DFT results

Hf2RuRh (space group Fm-3m, cubic), (110) facet, 9.1 Å film by BEEF-vdW -> DOS within ~0.2 eV of E_F 0.577 states/eV per atom
VMo4Si3, (101) film, about 11 Å thick (on the ordered crystal's own axes) by DFT-PBEsol -> work function Φ 4.4 eV
Zr5Sn3S (space group P63/mcm), neutral Zr vacancy (8-fold site), 36-atom cell by OFR2 -> DOS within ~0.4 eV of E_F 0.591 states/eV per atom
LiMnSb (space group P4/nmm, tetragonal), neutral antisite antimony on the manganese sublattice (SbMn), 24-atom cell, from the pure elements by DFT (r2SCAN) -> formation enthalpy 2.4 eV
CuAl3 (space group P-3m1, trigonal), silicon replacing aluminum (SiAl) (site 3 of 7), 8.33% Si by DFT (r2SCAN) -> DOS within ~0.4 eV of E_F 0.352 states/eV per atom
Ca3Pd2Au (space group Cmmm, orthorhombic), (010) facet, 22.2 Å film by DFT (r2SCAN) -> work function Φ 2.8 eV
MoPt2 (space group Cmcm, orthorhombic), tungsten replacing molybdenum (WMo), 1 in 12 by DFT (r2SCAN) -> DOS within ~0.4 eV of E_F 0.539 states/eV per atom
Ge2N2O (space group Cm, monoclinic), titanium replacing germanium (TiGe), 1 in 12 by hybrid DFT (HSE06) -> ΔE_sub -3.2 eV
Mg3Y4Ru2 (space group P2/m) by DFT (r2SCAN) -> calculated VBM–CBM gap 0.0 eV
BeAg2SnTe4 (space group I-42m, tetragonal), (100) facet, 15.1 Å film by SOGGA -> CBM depth below vacuum 4.4 eV
La5Co2Te (space group Fmmm), I substituting for Te, 1 in 4 by hybrid DFT (HSE06) -> ΔE_sub 1.1 eV
PdAuIn2 (space group Fm-3m), (110) surface, 11.7 Å film by hybrid DFT (HSE06) -> calculated VBM–CBM gap 0.0 eV